First-principles data

With HSE06, we obtain for As on the Ga site (AsGa) in beta-gallium oxide (net charge +1, electron spin 1/2, host Ga site with 4 bonds to O averaging 1.84 Å, symmetry close to Cs) (remark: this charge is never the stable one) a total spin population on the As atoms of 0.32 electrons, a total spin population on the Ga atoms of 0.04 electrons and a total spin population on the O atoms of 0.64 electrons.